Calculated properties

Crystal  Symmetry  Case  Method  Remark  Result
intermetallic FeIr3  No. 194  -  DFT (PBEsol)  not the ground state; doubtful  average DOS within approximately ±0.2 eV of the Fermi level 1.252 states/eV per atom
intermetallic Ti3Al7  No. 12  biaxially strained by -2.4% in the (001) plane  EAM (force field)  -  cell volume per atom 16.2 Å3/atom
lutetium indium silicide (Lu2InSi2)  No. 71  -  HSE06 hybrid DFT  doubtful: it includes the strain energy of another functional's geometry  formation energy per atom -0.63 eV/atom
intermetallic LiPtPd2  No. 123  keeping the MgPtPd2 lattice  r2SCAN meta-GGA  -  θD from the mean sound velocity 266.2 K
intermetallic Pd7Li3  No. 12  -  PET-OMat-S (machine-learned potential)  -  formation energy per atom -0.30 eV/atom
intermetallic Ti3Ru5  No. 65  -  MACE-MPA-0 (machine-learned potential)  -  lowest optical-branch frequency at the BZ center (negative for an imaginary mode) 59.95 cm^-1
cadmium zinc sulfide (Cd3ZnS4)  No. 166  under 12 GPa  r2SCAN meta-GGA  -  relative volume variation -10.28 %
Sr2NaO2I  No. 166  -  HSE06 hybrid DFT  -  calculated min. direct gap 2.381 eV